First-principles data

Q: What does DFT (PBEsol) give for the tetragonal polymorph of HfO2 (P42/nmc) with tin replacing 6.25% of the host cations (0 GPa, Hf30Sn2O64 quasirandom supercell, single configuration) (remark: not checked against measurements)?
A: The computed bandgap (counting any defect levels) is 4.1 eV.

Task: estimate the HSE06 on r²SCAN+rVV10 geometries result for polar orthorhombic (Pca21) HfO2 with Mn on 6.25% of the cation sites and compensating vacancies on 3.12% of the O sites (stress-free, one quasi-random Hf30Mn2O62 cell, uniform polarization reversal through the tetragonal structure).
Answer: computed bandgap (at the transition state) 4.0 eV

Q: What does HSE06 on r²SCAN+rVV10 geometries give for wurtzite Al0.75Sc0.25N with Be on 4.17% of the cation sites and O on 4.17% of the anion sites (stress-free, one quasi-random Al34Sc12Be2N46O2 cell, uniform polarization reversal through the layered hexagonal structure)?
A: The computed bandgap (at the transition state) is 3.1 eV.

Task: estimate the r²SCAN+rVV10 result for antipolar orthorhombic (Pbca) ZrO2 with Y on 3.12% of the cation sites and F on 1.56% of the anion sites (stress-free, one quasi-random Zr31YO63F cell) (remark: not checked against measurements).
Answer: computed bandgap (counting any defect levels) 4.3 eV

Q: What does hybrid DFT (HSE06) give for monoclinic (P21/c) Hf0.5Zr0.5O2 with In on 3.12% of the cation sites and Ta on 3.12% of the cation sites (stress-free, one quasi-random Hf15Zr15InTaO64 cell) (remark: not checked against measurements)?
A: The computed bandgap (counting any defect levels) is 5.2 eV.

Q: What does HSE06 on r²SCAN+rVV10 geometries give for non-polar orthorhombic (Pbcn) HfO2 with Sn on 37.5% of the cation sites (stress-free, one quasi-random Hf20Sn12O64 cell) (remark: not checked against measurements)?
A: The computed bandgap (counting any defect levels) is 5.0 eV.

Task: estimate the DFT (PBEsol) result for indium-doped wurtzite Al0.67Sc0.33N (2.08% of cation sites) (0 GPa, Al31Sc16InN48 quasirandom supercell, single configuration) (remark: the same calculation in HSE06 missed its lab check).
Answer: computed bandgap (counting any defect levels) 3.3 eV

Q: What does DFT (LDA) give for the perovskite modification of BaTiO3 ((111) epilayer with -2% biaxial strain, sp. gr. R3m) (remark: not checked against measurements)?
A: The computed bandgap is 1.9 eV.

Q: What does HSE06 on r²SCAN+rVV10 geometries give for polar orthorhombic (Pca21) HfO2 with Ga on 12.5% of the cation sites and Ta on 12.5% of the cation sites (stress-free, one quasi-random Hf24Ga4Ta4O64 cell, lowest unconstrained path found for polarization reversal in 32 formula units) (remark: the saddle is unconfirmed)?
A: The computed bandgap (at the transition state) is 5.5 eV.

Task: estimate the HSE06 on r²SCAN+rVV10 geometries result for indium-doped wurtzite AlN (8.33% of cation sites) ((0001) film, +3% biaxial strain, Al44In4N48 SQS cell, homogeneous polarization switching via the h-BN-like structure).
Answer: computed bandgap (at the transition state) 4.1 eV

Task: estimate the DFT (LDA) result for Ca-doped monoclinic ZrO2 (P21/c) with Ca on 3.12% of cation sites and charge-compensating vacancies on 1.56% of O sites (in-plane cell vectors of the polar phase's (111) plane scaled by +2% biaxial strain, own orientation of lowest energy, one special quasi-random Zr31CaO63 cell) (remark: not checked against measurements).
Answer: computed bandgap (counting any defect levels) 3.5 eV

Q: What does hybrid DFT (HSE06) give for cadmium-doped wurtzite ZnO (16.7% of cation sites) (0 GPa, Zn40Cd8O48 quasirandom supercell, single configuration) (remark: this method missed its lab check)?
A: The computed bandgap (counting any defect levels) is 2.1 eV.

Q: What does HSE06 on r²SCAN+rVV10 geometries give for TiO2 in the brookite structure with substitution of 1 Te for Ti per 8 f.u. (SG P1, stress = 0) (remark: not checked against measurements; the brookite cell's phonons weren't tested)?
A: The computed bandgap is 2.5 eV.

Q: What does DFT (LDA) give for tetragonal (P42/nmc) ZrO2 with Nb on 12.5% of the cation sites and N on 6.25% of the anion sites (stress-free, one quasi-random Zr28Nb4O60N4 cell) (remark: not checked against measurements)?
A: The computed bandgap (counting any defect levels) is 2.9 eV.

Q: What does rev-vdW-DF2 with spin-orbit coupling give for monolayer H-MoTe2 on a polar monolayer of CuInP2S6 (√3×√3 on 1×1 cells, rotated by 30°, the polar layer strained to fit, the polar layer's dipole towards H-MoTe2, which lies on its side with the Cu) (remark: not checked against measurements)?
A: The computed bandgap is 0.8 eV.

Q: What does DD-PBE0 on r²SCAN+rVV10 geometries give for (Al, Ta) co-doped rutile TiO2 with 1 Al and 1 Ta on Ti sites in 8 formula units (lowest-energy config. found, (110) film, ε_biaxial = -2%, SG Cm) (remark: not checked against measurements; for one orientation of the dopants)?
A: The computed bandgap is 3.4 eV.